First-principles data

When a surface Ir atom (bonded to 9 Ir, and to P of the adsorbate; 1.1 Å below the adsorbate-free surface's top heavy atom) beside reacted PCl3 (split into Cl2P (on Ir and O) and Cl (on Ir)) on 0.25 ML O(fcc)/Ir(111)-(2×2) (areal coverage of 0.98 per square nanometer) is calculated with r2SCAN ΔSCF on r2SCAN+rVV10 geometries (remark: its lab check passed, but had no case like this; other products may be lower), the Fermi-referenced Ir 4f7/2 XPS binding energy calibrated to a single measured peak is 60.71 eV, the XPS chemical shift of Ir 4f7/2 from the substrate component is -0.10 eV, the Ir 4f7/2 CLS in the initial-state approximation, relative to the substrate peak is -0.31 eV and the final-state relaxation term in BE(Ir 4f7/2) − BE(substrate Ir 4f7/2) is 0.21 eV.